Relaxed structures from a DFT study of these cases:
- the reaction Mn(C2H5)* + Cl* + C2H6(g) → Mn(C2H5)2* + HCl(g) at a top Mn atom (originally bonded to 5 Cl) on MnCl2(10-14)
- the reaction Mn(C2H5)2* → Mn vacancy + Mn(C2H5)2(g) at a top Mn atom (originally bonded to 5 Cl) on MnCl2(10-14)
- the reaction Mn* + 2 Cl* → Mn vacancy + MnCl2(g) at a top Mn atom (originally bonded to 5 Cl) on MnCl2(10-14)
- the reaction Mn* + 2 Cl* + 2 C2H6(g) → Mn vacancy + Mn(C2H5)2(g) + 2 HCl(g) at a top Mn atom (originally bonded to 5 Cl) on MnCl2(10-14)
- the etch reaction MnCl2(s) + 2 C2H6(g) → Mn(C2H5)2(g) + 2 HCl(g) of bulk MnCl2 (R-3m)
- a top Mn atom (originally bonded to 5 Cl) carrying 1 C2H5 (the surface has 1 Cl fewer) on MnCl2(10-14)
- a top Mn atom (originally bonded to 5 Cl) carrying 2 C2H5 (the surface has 2 Cl fewer) on MnCl2(10-14)

They can include metastable forms and reference structures, such as a clean host or a free molecule. Learned potentials proposed many of the starting structures, and made any amorphous part.

A slab (4 C, 46 Cl, 10 H and 24 Mn atoms, net moment 120 μB), relaxed in r2SCAN+rVV10 with the first 18 atoms held:
84
Lattice="13.1473 0 0 5.2802 12.0403 0 0 0 27.5" pbc="T T F"
Cl 13.055 0.14 6
Cl 2.979 2.147 6
Cl 6.051 4.154 6
Cl 9.121 6.161 6
Cl 12.193 8.168 6
Cl 15.264 10.174 6
Cl 8.175 0.903 6.336
Cl 11.246 2.909 6.336
Cl 14.317 4.916 6.336
Cl 4.241 6.923 6.336
Cl 7.312 8.93 6.336
Cl 10.383 10.937 6.336
Mn 10.707 0.38 6.488
Mn 13.779 2.386 6.488
Mn 3.703 4.393 6.488
Mn 6.774 6.4 6.488
Mn 9.845 8.407 6.488
Mn 12.916 10.414 6.488
Mn 8.023 1.126 8.84
Mn 11.098 3.128 8.831
Mn 14.163 5.146 8.815
Mn 4.09 7.165 8.825
Mn 7.162 9.17 8.841
Mn 10.234 11.173 8.841
Cl 10.53 0.65 8.934
Cl 5.554 1.57 8.901
Cl 13.59 2.656 8.928
Cl 8.621 3.578 8.873
Cl 3.512 4.667 8.915
Cl 11.678 5.582 8.88
Cl 6.597 6.682 8.92
Cl 14.747 7.597 8.877
Cl 9.674 8.689 8.924
Cl 4.692 9.606 8.946
Cl 12.744 10.688 8.929
Cl 7.763 11.605 8.918
Cl 6.033 4.169 11.347
Cl 9.123 6.186 11.345
Cl 7.972 1.249 11.409
Cl 2.978 2.137 11.361
Cl 11.013 3.244 11.41
Mn 8.519 3.707 11.417
Cl 14.082 5.229 11.369
Mn 11.61 5.704 11.431
Cl 4.016 7.187 11.353
Mn 14.714 7.678 11.429
Cl 12.208 8.182 11.389
Cl 7.148 9.235 11.415
Cl 10.192 11.264 11.416
Cl 13.104 0.108 11.501
Mn 5.479 1.675 11.479
Mn 4.671 9.655 11.541
Cl 15.287 10.151 11.469
Mn 7.71 11.686 11.509
H 10.753 0.178 13.621
Mn 2.664 2.491 13.782
H 12.716 2.953 13.839
Mn 5.872 4.448 13.792
Mn 8.957 6.484 13.782
Mn 12.093 8.445 13.831
Mn 13.173 0.841 13.933
Cl 5.325 1.939 13.94
Cl 8.386 3.94 13.91
H 14.05 3.962 13.873
Cl 11.448 5.876 13.941
Mn 15.302 10.172 13.942
Cl 14.512 7.706 13.951
Cl 4.466 9.477 13.957
Cl 7.63 11.951 14.031
C 13.718 3.007 14.311
Cl 6.638 6.694 14.318
Cl 9.763 8.711 14.32
Cl 3.561 4.706 14.35
Cl 13.01 10.628 14.459
C 11.205 0.403 14.613
H 10.525 2.457 14.831
H 16.564 11.538 15.236
C 10.409 1.491 15.326
H 9.334 1.29 15.379
C 13.551 3.194 15.828
H 12.824 3.975 16.072
H 10.77 1.613 16.35
H 13.216 2.277 16.325
H 14.498 3.473 16.297

A slab (4 C, 46 Cl, 10 H and 24 Mn atoms, net moment 120 μB), relaxed in r2SCAN+rVV10 with the first 18 atoms held:
84
Lattice="13.1473 0 0 5.2802 12.0403 0 0 0 27.5" pbc="T T F"
Cl 13.055 0.14 6
Cl 2.979 2.147 6
Cl 6.051 4.154 6
Cl 9.121 6.161 6
Cl 12.193 8.168 6
Cl 15.264 10.174 6
Cl 8.175 0.903 6.336
Cl 11.246 2.909 6.336
Cl 14.317 4.916 6.336
Cl 4.241 6.923 6.336
Cl 7.312 8.93 6.336
Cl 10.383 10.937 6.336
Mn 10.707 0.38 6.488
Mn 13.779 2.386 6.488
Mn 3.703 4.393 6.488
Mn 6.774 6.4 6.488
Mn 9.845 8.407 6.488
Mn 12.916 10.414 6.488
Mn 8.023 1.132 8.838
Mn 11.095 3.131 8.825
Mn 14.164 5.147 8.813
Mn 4.096 7.167 8.833
Mn 7.154 9.175 8.844
Mn 10.227 11.174 8.842
Cl 10.528 0.652 8.93
Cl 5.553 1.574 8.899
Cl 13.593 2.661 8.923
Cl 8.621 3.581 8.883
Cl 3.518 4.673 8.92
Cl 11.678 5.585 8.87
Cl 6.596 6.683 8.923
Cl 14.751 7.596 8.867
Cl 9.663 8.688 8.925
Cl 4.684 9.606 8.93
Cl 12.737 10.691 8.927
Cl 7.76 11.607 8.91
Cl 13.094 0.13 11.424
Cl 7.972 1.235 11.404
Cl 2.987 2.146 11.354
Cl 11.032 3.239 11.397
Mn 8.541 3.681 11.437
Cl 6.06 4.166 11.38
Cl 14.085 5.232 11.365
Mn 11.609 5.698 11.413
Cl 9.118 6.167 11.361
Cl 4.016 7.222 11.376
Mn 14.706 7.676 11.408
Cl 12.196 8.173 11.364
Cl 7.117 9.246 11.421
Cl 15.259 10.149 11.431
Cl 10.176 11.263 11.415
Mn 5.48 1.671 11.477
Mn 4.645 9.697 11.525
Mn 7.695 11.699 11.503
H 10.578 0.202 13.552
H 12.767 3.057 13.721
Mn 13.078 0.907 13.844
Mn 2.649 2.498 13.774
Mn 5.908 4.382 13.832
Mn 8.965 6.443 13.8
Mn 12.055 8.434 13.8
Cl 5.337 1.897 13.94
Cl 8.448 3.878 13.943
H 14.105 4.045 13.921
Cl 11.463 5.881 13.929
Cl 14.503 7.728 13.943
Mn 15.231 10.179 13.904
Cl 4.417 9.668 13.97
Cl 7.548 11.977 14.013
H 10.605 1.731 14.329
C 13.729 3.07 14.267
Cl 6.649 6.642 14.336
Cl 9.732 8.689 14.314
C 11.056 0.731 14.412
Cl 3.603 4.677 14.398
Cl 12.935 10.64 14.356
C 10.64 0.145 15.768
C 13.459 3.166 15.778
H 9.557 0.147 15.941
H 16.294 11.163 15.933
H 12.743 3.957 16.022
H 13.056 2.234 16.191
H 14.379 3.376 16.33
H 11.078 0.725 16.584

A slab (4 C, 46 Cl, 10 H and 24 Mn atoms, net moment 120 μB), relaxed in r2SCAN+rVV10 with the first 18 atoms held:
84
Lattice="13.1473 0 0 5.2802 12.0403 0 0 0 27.5" pbc="T T F"
Cl 13.055 0.14 6
Cl 2.979 2.147 6
Cl 6.051 4.154 6
Cl 9.121 6.161 6
Cl 12.193 8.168 6
Cl 15.264 10.174 6
Cl 8.175 0.903 6.336
Cl 11.246 2.909 6.336
Cl 14.317 4.916 6.336
Cl 4.241 6.923 6.336
Cl 7.312 8.93 6.336
Cl 10.383 10.937 6.336
Mn 10.707 0.38 6.488
Mn 13.779 2.386 6.488
Mn 3.703 4.393 6.488
Mn 6.774 6.4 6.488
Mn 9.845 8.407 6.488
Mn 12.916 10.414 6.488
Mn 8.032 1.133 8.828
Mn 11.104 3.128 8.838
Mn 14.164 5.144 8.84
Mn 4.084 7.156 8.835
Mn 7.157 9.173 8.831
Mn 10.223 11.181 8.825
Cl 10.539 0.655 8.934
Cl 5.556 1.588 8.878
Cl 13.597 2.654 8.937
Cl 8.626 3.585 8.867
Cl 3.509 4.662 8.926
Cl 11.684 5.576 8.87
Cl 6.584 6.676 8.918
Cl 14.755 7.589 8.905
Cl 9.666 8.692 8.914
Cl 4.679 9.595 8.917
Cl 12.75 10.701 8.921
Cl 7.742 11.614 8.935
Cl 9.095 6.198 11.305
Cl 12.2 8.183 11.331
Cl 7.994 1.269 11.393
Mn 5.498 1.65 11.433
Cl 11.011 3.262 11.424
Mn 8.521 3.727 11.41
Cl 6.008 4.156 11.351
Cl 14.072 5.239 11.414
Mn 11.599 5.721 11.416
Cl 4.012 7.207 11.398
Cl 7.137 9.208 11.384
Cl 10.226 11.259 11.351
Cl 2.99 2.121 11.454
Mn 14.699 7.688 11.48
Mn 4.661 9.653 11.491
Cl 15.302 10.167 11.469
Mn 7.693 11.658 11.527
Cl 13.042 0.07 11.555
H 13.929 2.168 13.604
Mn 8.822 6.523 13.729
Mn 5.776 4.424 13.784
Mn 11.961 8.468 13.761
Cl 5.525 1.894 13.948
Mn 2.949 2.123 13.923
Cl 8.37 4.039 13.907
Cl 11.411 5.985 13.9
Mn 15.169 10.352 13.934
Cl 7.953 11.765 13.949
Cl 14.52 7.875 13.986
Cl 4.624 9.681 13.976
Mn 12.428 0.149 14.068
Cl 12.717 10.677 14.198
H 10.307 1.973 14.317
Cl 6.456 6.672 14.265
Cl 9.603 8.7 14.298
Cl 3.416 4.419 14.423
H 8.773 1.149 14.461
C 13.54 1.891 14.608
H 12.018 3.436 14.636
C 9.724 1.316 14.969
C 15.722 12.032 15.234
H 1.198 1.51 15.259
C 12.842 3.082 15.255
H 13.5 3.94 15.426
H 11.299 0.157 15.917
H 9.512 1.883 15.881
H 15.088 11.417 15.902
H 12.416 2.8 16.221

A molecule (4 C, 10 H and 1 Mn atoms, net moment 5 μB), relaxed in r2SCAN+rVV10:
15
pbc="F F F"
Mn -1.318 0.189 -0.146
C -0.966 0.547 1.851
C 0.473 0.135 2.196
H -1.672 0.003 2.491
H -1.116 1.608 2.089
H 1.209 0.678 1.596
H 0.647 -0.93 2.017
H 0.728 0.32 3.246
C -0.66 -0.315 -2.031
C 0.877 -0.327 -2.047
H -1.034 0.381 -2.792
H -1.041 -1.301 -2.325
H 1.295 0.655 -1.806
H 1.29 -0.611 -3.021
H 1.288 -1.031 -1.317
